Computed values

At the ωB97M-V//r2SCAN+rVV10 with a CCSD(T) cluster correction level, the reaction H* + H* → H2(g) (recombinative desorption; both atoms leave one Si atom) with both atoms from the first of two neighbouring top atoms that aren't dimerised (SiH-H and GeH-H) on hydrogen-terminated Si(001)-2×1 surface (slab model with a 2.36 nm² lateral cell) (remark: r2SCAN+rVV10 missed its lab check on barriers) shows an activation energy barrier (E_a) of 2.12 eV and a ΔE‡_rev (adsorbed products) of 0.03 eV.
At the HSE06-D3(BJ)//r2SCAN+rVV10 level, the reaction O-SiMe2(NMe2)* + HCOOH → O-SiMe2(O2CH)* + HNMe2 (co-reactant's ligand exchange; following O-H* + SiMe2(NMe2)2 → O-SiMe2(NMe2)* + HNMe2; the grafted Si is bonded to one O of the surface) on α-cristobalite SiO2(101) with 4.9 single Si-OH groups per nm² (slab model with a 1.63 nm² lateral cell) (remark: r2SCAN+rVV10 missed its lab check on barriers; the saddle may be that of another motion) shows a forward reaction barrier from the adsorbed state of 0.44 eV, a transition-state energy relative to the separated reactants of 0.18 eV, a ΔE‡_rev (adsorbed products) of 0.91 eV and a ΔE‡_overall, largest rise from any state to a subsequent one, desorption step included of 0.44 eV.
At the rev-vdW-DF2//r2SCAN+rVV10 level, the reaction Si2H6(g) → Si2H5* + H* (dissociative adsorption) at two neighbouring rebonded atoms at a step's foot (bare Ge and bare Ge) on otherwise H-terminated Si(001)-(2×1) with rebonded SB steps (slab model with a 4.73 nm² lateral cell) (remark: r2SCAN+rVV10 missed its lab check on barriers) shows a forward reaction barrier from the adsorbed state of 0.13 eV, a transition-state energy relative to the separated reactants of -0.48 eV, an activation energy of the reverse reaction of 1.47 eV and an overall activation energy, largest rise from any state to a later one of 0.13 eV.
According to HSE06-D3(BJ)//r2SCAN+rVV10, the etch step (*N)3SiF + H2O(g) → (*N)2SiF(OH) + *NH (H2O breaking the Si-N back bond) on amorphous Si3N4 with 4.3 NH2 and 4.3 NH per nm² (initial Si site coordination: 1 F at 1.59 Å + 3 N at 1.73/1.76/1.78 Å, A_cell = 1.16 nm²) (remark: r2SCAN+rVV10 missed its lab check on barriers; its edge-sharing tetrahedra may be unusually reactive; one patch of a glass that a learned potential made; one site of one small amorphous model; the surface is metastable, as it has a lower form) has an intrinsic barrier from the adsorbed state of 1.06 eV, a transition-state energy relative to the separated reactants of 0.43 eV and an activation energy of the reverse reaction of 1.98 eV.
At the rev-vdW-DF2//r2SCAN+rVV10 level, the reaction SiH3Cl → SiH3* + Cl* on bare Ge(100), with buckled dimers (p(2×2)) (1.28 nm² cell) (remark: r2SCAN+rVV10 missed its lab check on barriers; a lower path may exist) shows a transition-state energy relative to the adsorbed state of 0.31 eV and a transition-state energy relative to the separated reactants of -0.08 eV.
According to rev-vdW-DF2//r2SCAN+rVV10, the reaction O-[C3H9Si]* + Hf(NEtMe)4 → O-Hf(NEtMe)3* + [C3H9Si]NEtMe (Hf(NEtMe)4 = tetrakis(ethylmethylamido)hafnium) at a full inhibitor layer of (dimethylamino)trimethylsilane (bound by SiMe3(NMe2) + H* → SiC3H9* + C2H7N; 2.5 per nm²), less one molecule per cell, on a-HfO2 (6.7 OH/nm²) (1.19 nm² of surface per supercell) (remark: not checked against measurements; crowded by its periodic images; one patch of a glass that a learned potential made; other bonds change too) has a transition-state energy relative to the adsorbed state of 1.37 eV.
According to HSE06-D3(BJ)//r2SCAN+rVV10, the reaction O-H* + AlMe2(OiPr) → O-AlMe2* + iPrOH (AlMe2(OiPr) = isopropoxodimethylaluminium) on a-Al2O3 (7.2 OH/nm²) (1.11 nm² of surface per supercell) (remark: r2SCAN+rVV10 missed its lab check on barriers; an unconfirmed saddle; includes a surface proton's move; one patch of a glass that a learned potential made; the slab has a lower form) has a transition-state energy relative to the adsorbed state of 0.25 eV.
According to rev-vdW-DF2//r2SCAN+rVV10, the reaction C4H7O* → C3H7* + CO* at a full inhibitor layer of butanoic acid (bound by nPrCOOH → C4H7O* + O* + ½ H2; 4.0 per nm²) on bare (110) face of tungsten (1.48 nm² of surface per supercell) (remark: r2SCAN+rVV10 missed its lab check on layers' densities and losses) has a kinetic barrier of 1.75 eV.